[HSE] α-Al2O3 [R-3c, no. 167], F(O)-Zn(Al), charge -1, spin 1/2, about C1 symmetry, nucleus: O with 4 Al at 1.85 to 2.02 Å, 3.1 Å from the atom with the most spin (remark: this charge is never the stable one): ¹⁷O isotropic hyperfine coupling constant = -113 MHz, anisotropic part b of the ¹⁷O hyperfine interaction (A∥ = a_iso + 2b) = -6.56 MHz, oxygen-17 quadrupole coupling constant (QCC) = 2.56 MHz, η = 0.34, spin density integrated over the atom's Voronoi cell = 0.072 electrons, local s-channel spin population (PAW-sphere projection) = 0.012 electrons
[HSE] HfO2 [Pca21], La on Hf's site next to La on Hf's site, charge -1, spin 1/2, about C1 symmetry, nucleus: O with 2 Hf at 1.99 to 2.13 Å, 1 O at 2.25 Å and 1 La at 2.58 Å, 2.25 Å from the atom with the most spin (remark: this charge is never the stable one; the defect's images may have set the spin's place; the electron may be partly the host's own): ¹⁷O isotropic hyperfine coupling constant = -49.1 MHz, anisotropic part b of the ¹⁷O hyperfine interaction (A∥ = a_iso + 2b) = -68.3 MHz, oxygen-17 quadrupole coupling constant (QCC) = -7.20 MHz, η = 0.48, spin density integrated over the atom's Voronoi cell = 0.424 electrons, local s-channel spin population (PAW-sphere projection) = 0.009 electrons